* orthorhombic ruthenium iridium niobium oxide (RuIr2NbO8) (space group Cmm2, No. 35), +1.6% uniaxial strain parallel to [001]: LDA average DOS within approximately ±0.4 eV of the Fermi level 0.460 states/eV per atom, largest single-site spin moment (m_max) 0.000 μ_B